{"compound": "single Mo adatom at an A step (with a square microfacet) of fcc Co(111)", "method": "RPBE", "remark": "the adatom is metastable, as it's lower once it enters or rearranges the surface; functionals disagree on its spin", "energy at the step's foot relative to the terrace [eV]": -0.632}
{"compound": "oxygen vacancy, low-density amorphous InGaZnO4, 4.75 g/cc", "system": "structure 8, 168 atoms per cell", "method": "HSE06 (relaxed in HSE06)", "remark": "a learned potential made the glass; not checked against measurements; the RPA puts such levels lower in energy", "transition level below conduction band (+2/0, between each charge's most stable site) [eV]": 0.28}
{"compound": "amorphous Ga2O3", "system": "Ga atom (bonded to 4 O; 2.76 Å from the defect) at an O vacancy with one H 2.1 Å away (charge -1; as H on metal; the missing O was bonded to 3 Ga; the metals nearest to the vacant site are Ga at 1.4 Å, Ga at 1.6 Å, Ga at 2.2 Å, Ga at 3.2 Å and Ga at 3.6 Å)", "method": "r²SCAN", "remark": "not checked against measurements; a learned potential made the glass; metals trap two of the electrons; without the cell's charged background, about 0.2 eV higher per unit of positive charge; with the core hole its sign may differ", "initial-state Ga 1s binding-energy shift (relative to its element's mean in the defect-free film) [eV]": 0.17, "initial-state Ga 1s binding-energy shift (relative to the same atom without the defect) [eV]": -0.14}
{"compound": "a-In–Ga–Zn–O with cation ratio In:Ga:Zn = 1:2:1", "system": "O atom (bonded to 1 In, 1 Ga and 1 Zn; 4.00 Å from the defect) at interstitial H (charge -1; as H on metal; nearest metals Ga at 1.6 Å, Ga at 1.8 Å, Ga at 2.8 Å, In at 3.0 Å and Ga at 3.2 Å)", "method": "LAK on r2SCAN geometries", "remark": "such values missed their lab check; a learned potential made the glass; usually not the lowest form at this charge", "quadrupole coupling C_Q of ¹⁷O [MHz]": 5.06}
{"compound": "luzonite Ga3AlAs4", "system": "bismuth on the aluminum site, alloy with ordered site occupancies", "method": "HSE", "remark": "spin-orbit coupling matters here, and is left out", "transition level above valence band (+2/+1) [eV]": 0.47, "transition level below conduction band (+2/+1) [eV]": 1.21, "transition level above valence band (+1/0) [eV]": 0.95, "transition level below conduction band (+1/0) [eV]": 0.72}
{"compound": "gaseous Al(MeCp)Me2", "system": "name: dimethyl(methylcyclopentadienyl)aluminium", "method": "CCSD(T)//ωB97X-D3(BJ)", "remark": "not checked against measurements; the ion is at best metastable", "adiabatic electron affinity (the anion is rearranged) [eV]": 0.05, "anion vertical detachment energy (the anion is rearranged) [eV]": 1.09}
{"compound": "amorphous Al2O3 sandwiched between two Mo(110) electrodes", "system": "Al atom (bonded to 3 O at 1.81 to 1.83 Å and 1 Mo at 2.70 Å; 2.3 Å into the amorphous Al2O3 from the electrode's outer plane) in a stack", "method": "LAK ΔSCF on r2SCAN geometries", "remark": "atoms' shifts narrowly missed their lab check; one small model of the interface; the stack has a lower, rebuilt form; the shift's zero is unsure by a few tenths of an eV; the frozen core made Al's shifts 12% off in test molecules", "core-level Al 2p binding-energy shift (relative to the mean line 3 to 5.5 Å from the metal in the amorphous Al2O3) [eV]": -1.37}
{"compound": "2H-MoS2", "space_group": "No. 194", "system": "complex of chlorine on the sulfur site and nitrogen on the sulfur site, 2H polytype, at the measured lattice, charge 0, atom: Cl with 3 Mo at 2.52 Å, 1 N at 2.75 Å and 6 S at 3.18 to 3.19 Å, part of the defect", "method": "r²SCAN", "Bader charge of Cl (ground state) [e]": -0.49}
{"compound": "N_O + F near the interface of amorphous SiO2 on amorphous InGaZnO4", "system": "3.0 Å deep in a-InGaZnO4, measured from interface 1", "method": "HSE", "remark": "one site in one model; one charge is only metastable; includes a wider rearrangement of the stack; an unsure charge correction; its depth differs with its charge; this method missed its lab check", "transition level above valence band of amorphous InGaZnO4 (+5/+4) [eV]": -1.19, "transition level above valence band of amorphous InGaZnO4 (+4/+3) [eV]": 3.82}
{"compound": "layered hexagonal GaN alloyed with Zn and Ge (8.33% and 8.33% of the cation sublattice, respectively), flat layers imposed", "system": "stress-free, Ga40Zn4Ge4N48 SQS supercell, one configuration", "method": "r2SCAN+rVV10", "remark": "not checked against measurements", "lattice constant a [Å]": 3.303, "lattice constant c [Å]": 4.696}
{"compound": "a-Ga-Zn-O (cation ratio Ga:Zn = 1:1)", "system": "Ga atom (with a share of the trapped electrons; neighbours O at 1.87, 1.92 and 1.94 Å; nearest metal Ga at 2.46 Å; 4.96 Å from the defect) at interstitial H (charge -1; as a hydroxyl; nearest metals Zn at 2.4 Å, Zn at 2.5 Å, Ga at 2.6 Å, Ga at 2.8 Å and Zn at 3.0 Å)", "method": "r²SCAN", "remark": "such values missed their lab check; a learned potential made the glass; metals trap two of the electrons; includes a lasting rearrangement of the glass; the sign means little, as η is near 1", "quadrupole coupling C_Q of ⁷¹Ga [MHz]": 27.1, "field-gradient asymmetry η": 0.89}
{"compound": "molybdenum interstitial in amorphous MgAl2O4", "system": "+3 charge state, Fermi level at the middle of the gap, averaged over supercells using the most stable site in each", "method": "r²SCAN", "remark": "not checked against measurements; a learned potential made the glass", "solution energy (against bulk Mo) [eV]": 3.04, "solution energy (against a free Mo atom) [eV]": -2.58}